Computed values

PBE0-D3(BJ)//ωB97X-D3(BJ) predicts that O atom elimination from ReO2Br upon gas-phase electron capture to leave the ReOBr⁻ anion (remark: not checked against measurements) has a thermochemical threshold energy at 0 K of 4.63 eV.

transition-state theory on r2SCAN+rVV10 (no better than guessing on published processes) gives the initial uptake of RuO4 after the inhibitor acetylacetone (enol) (100 Pa; a full layer wherever it stays) on bare Cu(111) versus methylated amorphous SiO2 (a model of SiOCH), with 2.8 Si-CH3 and 1.4 OH per nm² (precursor at 10 Pa) (remark: this method missed its lab check on sticking probabilities; first steps on ideal surfaces, not a film's selectivity; one patch of a glass that a learned potential made; the slab may have a lower form; this approach missed its lab check on selectivity; uptake on Cu(111) may be too high; uptake on SiOCH may be too low) a log10 of the uptake rate on Cu(111) over that on SiOCH (150 °C) of 13.2, a log10 of the uptake rate on Cu(111) over that on SiOCH (250 °C) of 11.5 and a log10 of the uptake rate on Cu(111) over that on SiOCH (350 °C) of 10.2.

scalar-relativistic Hartree-Fock gives a free pair of neutral phosphorus and lead atoms (lowest electronic state found, relative to the separate atoms) (remark: not checked against measurements; lacks spin-orbit coupling, which matters here) an interaction energy (1.6 Å apart) of 12.75 eV, an interaction energy (1.8 Å apart) of 4.917 eV, an interaction energy (2 Å apart) of 1.587 eV and an interaction energy (2.2 Å apart) of 0.051 eV.

r2SCAN ΔSCF predicts that the As_Si-Al_Si complex in low quartz (silicon dioxide) (charge 0, atom: Al with 4 O at 1.71 to 1.81 Å, part of the defect) (remark: such values missed their lab check, which had only other elements) has a core-level Al 2p binding-energy shift (relative to Al on Si's site at charge -1) of 1.30 eV, an initial-state part of the Al 2p shift (relative to Al on Si's site at charge -1) of 1.33 eV and a final-state (screening) part of the Al 2p shift (relative to Al on Si's site at charge -1) of -0.03 eV.

transition-state theory on HSE06-D3(BJ)//r2SCAN+rVV10 gives the reaction Cl* + H* → HCl(g) (recombinative desorption) with one atom from each of two neighbouring top atoms that aren't dimerised (SiH-Cl and SiH-H) on Si(001)-(2×1) with all other surface sites capped by H (2.36 nm² cell) (remark: r2SCAN+rVV10 missed its lab check on barriers; a lower path may exist) a log10 of the rate constant of crossing the barrier in s⁻¹ (400 °C) of -3.0, a log10 of the rate constant of crossing the barrier in s⁻¹ (600 °C) of 0.7, a log10 of the rate constant of crossing the barrier in s⁻¹ (800 °C) of 3.0 and a log10 of the rate constant of crossing the barrier in s⁻¹ (1000 °C) of 4.6.

scalar-relativistic Hartree-Fock predicts that a free pair of neutral lithium and calcium atoms (lowest electronic state found, relative to the separate atoms) (remark: not checked against measurements) has an interaction energy (0.07 Å apart) of 7776.5 eV, an interaction energy (0.1 Å apart) of 4628.3 eV, an interaction energy (0.125 Å apart) of 3273.5 eV, an interaction energy (0.15 Å apart) of 2439.5 eV, an interaction energy (0.2 Å apart) of 1499.3 eV and an interaction energy (0.25 Å apart) of 989.9 eV.

harmonic transition-state theory on optB88-vdW//rev-vdW-DF2 gives the dissociation of adsorbed SiO into adsorbed O and Si on Si-terminated tetragonal WSi2(112) (remark: the same calculation in rev-vdW-DF2 missed its lab check on barriers) a log10 of the forward rate constant in s⁻¹ (200 °C) of 8.3, a log10 of the forward rate constant in s⁻¹ (300 °C) of 9.1, a log10 of the forward rate constant in s⁻¹ (400 °C) of 9.6 and a log10 of the reaction probability per collision from the gas (300 °C) of 0.0.

optB88-vdW//r2SCAN+rVV10 predicts that the reaction MoF6 → MoF5* + F* on Cu (100), bare (1.01 nm² cell) (remark: not checked against measurements) has a reaction energy (from the separated reactants to the adsorbed products) of -0.56 eV.

DFT-r2SCAN gives Y2BiO2 (I4/mmm) (r2SCAN structure) a product ρλ of resistivity and mean free path (constant mean free path, along a) of 17.5 ×10⁻¹⁶ Ω m², a product ρλ of resistivity and mean free path (constant mean free path, along c) of 7770 ×10⁻¹⁶ Ω m² and a product ρλ of resistivity and mean free path (constant mean free path, from the conductivity's mean over directions) of 26.2 ×10⁻¹⁶ Ω m².

r2SCAN+rVV10 predicts that intralayer interstitial W in free-standing monolayer WTe2 (2H phase) has a most stable charge with Fermi level in mid gap of 0.00 e.

r2SCAN+rVV10 gives a shorted Ga0.67Sc0.33N thin-film capacitor (wurtzite structure, (0001) orientation) with WN(0001) electrodes terminated by nitrogen (8 cation planes thick, ordered alloy with zigzag chains of the rarer cation, NiAs-type WN strained to fit the film, abrupt single-domain model, at the interface that the polarization points away from) (remark: not checked against measurements; an electrode reconstructed) an areal density of contacts from the film's N to the electrode's N of 7.0 per nm², a shortest length of contacts from the film's N to the electrode's N of 1.42 Å, a mean length of contacts from the film's N to the electrode's N of 1.42 Å, an areal density of contacts from the film's Sc to the electrode's N of 3.5 per nm², a shortest length of contacts from the film's Sc to the electrode's N of 2.16 Å and a mean length of contacts from the film's Sc to the electrode's N of 2.16 Å.

TASK predicts that oxygen interstitial close to the amorphous HfO2/amorphous InGaZnO4 interface (3.9 Å into the amorphous HfO2 from interface 1, bonded to 3 Hf + 1 O at charge +2, bonded to 3 Hf at charge -2) (remark: one site in one model; not converged with the cell's size; the same calculation in HSE06 missed its lab check) has an effective correlation energy U (charge +1) of 0.97 eV and an effective correlation energy U (charge 0) of 1.05 eV.

LAK on r2SCAN geometries predicts that As-doped 3C-SiC (F-43m) with 3.12% of the C sites substituted (1.5×10²¹ cm⁻³) (periodic array of neutral dopants, at the undoped r2SCAN lattice, no spin-orbit coupling) (remark: the same calculation in HSE06 missed its lab check; the Fermi level is uncertain) has a Fermi level above the valence band edge of 2.449 eV.

transition-state theory on HSE06-D3(BJ)//r2SCAN+rVV10 predicts that the reaction [C2H6N]* + MoO2Cl2 → Cl* + [C2H6N]MoO2Cl at a full inhibitor layer of (dimethylamino)trimethylsilane (bound by SiMe3(NMe2) → SiC3H9* + C2H6N*; 0.8 per nm²) on bare amorphous HfO2 surface (1.19 nm² cell, gas at 10 Pa) (remark: not checked against measurements; from a constrained structure, not a true saddle; in the adsorbed product the ligand only bridges to the surface; one patch of a glass that a learned potential made; with estimated vibrations) has a log10 of the reverse rate constant in s⁻¹ (400 °C) of 10.6.

DFT-r2SCAN predicts that IrAl (CsCl prototype), Σ3 (112)[1-10] symmetric tilt grain boundary, Si on Al site (substituting for Al 1.3 Å from the boundary plane, one solute atom per 0.88 nm²) (remark: not checked against measurements) has a segregation energy from a substitutional site in bulk IrAl (negative if bound) of -0.49 eV.

transition-state theory on rev-vdW-DF2//r2SCAN+rVV10 gives the reaction HfCpCl3 → Hf(C5H5)Cl2* + Cl* (HfCpCl3 = trichloro(cyclopentadienyl)hafnium) on bare Mo(110) (1.12 nm² cell, gas at 10 Pa) (remark: this method missed its lab check on sticking probabilities; an upper limit; no saddle was found; the adsorbed molecule has a nearly broken bond) a log10 of the net rate per site in s⁻¹, ignoring competing reactions (150 °C) of 4.1, a log10 of the net rate per site in s⁻¹, ignoring competing reactions (250 °C) of 4.1, a log10 of the net rate per site in s⁻¹, ignoring competing reactions (350 °C) of 4.1 and a log10 of the net rate per site in s⁻¹, ignoring competing reactions (450 °C) of 4.0.